Simulation summary

Q: What does optB86b-vdW give for a neutral Mo-on-Ti antisite (site 3 of 3) in Ti3MoSi4 (Pmmm) (under -1.5% of biaxial strain in the (010) plane (on the ordered crystal's own axes), 32-atom cell, from the pure elements) (remark: doubtful: it includes the strain energy of another functional's geometry)?
A: The E$_{f}$ is 1.31 eV.

Q: What does DFT-PBE give for the neutral point defect V$_\text{S}$ in tin(IV) sulfide (I$\bar{4}$2d) (30-atom simulation cell, Sn-rich chemical potentials)?
A: The E$_{f}$ is 0.45 eV.

Task: estimate the PBE+D3 result for a neutral H interstitial in ZnGeN2 (P3m1) (36-atom cell, from the pure elements) (remark: doubtful: it includes the strain energy of another functional's geometry).
Answer: E$_{f}$ 0.59 eV

Q: What does DFT-r2SCAN give for the neutral point defect W$_\text{Hf}$ (3-fold site) in Hf$_{2}$W$_{2}$AlC$_{3}$ (P$\bar{3}$m1) (48-site supercell, all Δμ = 0 relative to the elemental phases) (remark: doubtful: it includes the strain energy of another functional's geometry)?
A: The E$_{f}$ is 1.61 eV.

Q: What does DFT (LDA) give for the neutral point defect V$_\text{Hf}$ (site 1 of 2) in BaSr$_{2}$Hf$_{3}$O$_{9}$ (P4/mmm) (30-site supercell, all Δμ = 0 relative to the elemental phases) (remark: doubtful: it includes the strain energy of another functional's geometry)?
A: The E$_{f}$ is 17.92 eV.

Q: What does DFT-PBEsol give for the neutral point defect V$_\text{Cu}$ (13-fold site) in MgCu (P4mm) (24-atom simulation cell, Cu-rich chemical potentials)?
A: The E$_{f}$ is 0.85 eV.

Task: estimate the DFT-r2SCAN result for the neutral point defect V$_\text{Se}$ (site 2 of 3) in a sheet of arsenic selenide (30-atom simulation cell, As-rich chemical potentials) (remark: doubtful: it includes the strain energy of another functional's geometry).
Answer: E$_{f}$ 1.34 eV

Task: estimate the MACE-MPA-0 (machine-learned potential) result for the neutral point defect Te$_\text{Bi}$ in a sheet of BiSbTe$_{3}$ (20-site supercell, all Δμ = 0 relative to the elemental phases).
Answer: E$_{f}$ 1.11 eV

Q: What does rSCAN give for the neutral point defect H$_\text{i}$ in In$_{2}$GaN$_{3}$ (P3m1) (36-site supercell, all Δμ = 0 relative to the elemental phases) (remark: doubtful: it includes the strain energy of another functional's geometry)?
A: The E$_{f}$ is 0.96 eV.

Q: What does DFT-PBEsol give for the neutral point defect B$_\text{i}$ in TiP-type zirconium monoarsenide (32-atom simulation cell, As-rich chemical potentials)?
A: The E$_{f}$ is 2.03 eV.

Q: What does DFT-PBEsol give for the neutral point defect V$_\text{Sc}$ (site 2 of 2) in Sc$_{4}$InN$_{5}$ (R$\bar{3}$m) (30-site supercell, all Δμ = 0 relative to the elemental phases)?
A: The E$_{f}$ is 9.74 eV.

Q: What does WC give for the neutral point defect V$_\text{Ge}$ (site 3 of 3) in GeSi$_{3}$ (Pm) (24-atom simulation cell, Ge-rich chemical potentials) (remark: doubtful: it includes the strain energy of another functional's geometry)?
A: The E$_{f}$ is 3.05 eV.

Q: What does optB88-vdW give for the neutral point defect V$_\text{Ba}$ in BaSrZrNbO$_{6}$ (F$\bar{4}$3m) (40-site supercell, all Δμ = 0 relative to the elemental phases) (remark: doubtful: it includes the strain energy of another functional's geometry)?
A: The E$_{f}$ is 2.69 eV.

Task: estimate the Stillinger-Weber (force field) result for the neutral point defect V$_\text{Si}$ (site 1 of 3) in open-framework silicon (Si24) (60-site supercell, all Δμ = 0 relative to the elemental phases).
Answer: E$_{f}$ 3.35 eV

Task: estimate the PET-OMat-S (machine-learned potential) result for the neutral point defect V$_\text{Ge}$ (site 1 of 2) in Ge$_{2}$SbGaTe$_{5}$ (P3m1) (36-site supercell, all Δμ = 0 relative to the elemental phases) (remark: doubtful: it includes the strain energy of another functional's geometry).
Answer: E$_{f}$ 0.80 eV

Task: estimate the DFT-PBE result for the neutral point defect In$_\text{Sr}$ in SrIn$_{2}$P$_{2}$ (P6$_{3}$/mmc) (30-site supercell, all Δμ = 0 relative to the elemental phases).
Answer: E$_{f}$ 2.93 eV

Task: estimate the DFT (LDA) result for the neutral point defect S$_\text{Mo}$ in TaMoS$_{4}$ (P$\bar{3}$m1) (36-site supercell, all Δμ = 0 relative to the elemental phases) (remark: doubtful: it includes the strain energy of another functional's geometry).
Answer: E$_{f}$ 5.88 eV

Q: What does DFT-PBEsol give for the neutral point defect Mo$_\text{Ti}$ in Ti$_{2}$MoAl (Fm$\bar{3}$m) (32-site supercell, all Δμ = 0 relative to the elemental phases)?
A: The E$_{f}$ is 0.40 eV.

When Pt (fcc, Fm-3m) is measured, the vacancy formation energy is 1.35 eV.
Task: estimate the DFT-PBEsol result for a neutral Pt vacancy in Pt (Fm-3m) (27-atom cell, from the pure elements).
Answer: E$_{f}$ 0.91 eV

Task: estimate the MACE-MPA-0 (machine-learned potential) result for the neutral point defect V$_\text{Zn}$ in K$_{4}$ZnP$_{2}$ (R$\bar{3}$m) (28-site supercell, all Δμ = 0 relative to the elemental phases).
Answer: E$_{f}$ 2.49 eV

Task: estimate the DFT-PBE result for the neutral point defect Ge$_\text{Si}$ (site 2 of 3) in Sn$_{2}$Si$_{3}$C$_{4}$Ge (Cm) (30-site supercell, all Δμ = 0 relative to the elemental phases).
Answer: E$_{f}$ 1.00 eV

Task: estimate the PET-MAD-S 1.6 (machine-learned potential) result for the neutral point defect Hf$_\text{Sn}$ (site 1 of 2) in HfSn$_{3}$O$_{8}$ (Cmmm) (24-site supercell, all Δμ = 0 relative to the elemental phases).
Answer: E$_{f}$ -5.58 eV

Task: estimate the rev-vdW-DF2 result for a neutral S-on-Se antisite (site 1 of 3) in Mo2SSe3 (P3m1) (24-atom cell, from the pure elements).
Answer: E$_{f}$ -0.56 eV

Q: What does DFT-r2SCAN give for a neutral Ru vacancy in RuO2 (Pa-3) (24-atom cell, O-rich) (remark: doubtful: it includes the strain energy of another functional's geometry)?
A: The E$_{f}$ is 1.48 eV.